MoNi3 [Pmmn]; HSE06 hybrid DFT; density of states within about 0.2 eV of the Fermi level: 0.481 states/eV per atom
InMg$_2$Ba$_6$ (100) surface [Fmmm], film thickness 12.1 Å; r2SCAN meta-GGA; density of states within about 0.2 eV of the Fermi level: 1.037 states/eV per atom
Zn$_3$Sr$_4$Ge [Pmm2], neutral native zinc interstitial, 32-site supercell; DFT (PBEsol); density of states within about 0.4 eV of the Fermi level: 0.728 states/eV per atom
AgRhBa$_2$N [P4/mmm]; r2SCAN meta-GGA; lattice constant a: 5.772 Å; lattice constant c: 3.799 Å